InAu5Ge (space group P4/mmm, #123), Zn substituting for In (ZnIn), 1 in 4; r2SCAN+SOC (remark: doubtful: it includes the strain energy of another functional's geometry); substitution energy: 0.1 eV
SnWMoS6 (space group Cm), sheet, 2 layers; HISS+SOC; ionization potential: 6.2 eV